monoclinic Rb₂AsGeH (P2₁/m) by DFT-HSE06 → calculated band gap 0.88 eV